Simulation summary

At the DFT (r2SCAN) level, Cu6Ca3As3Sb2P in P31m, trigonal (remark: doubtful: the cell and its end members may not have kept one structure) shows an excess enthalpy over a mechanical mixture of P3m1 CaCu2AsSb and P3m1 CaCu2AsP of 10.17 meV per atom.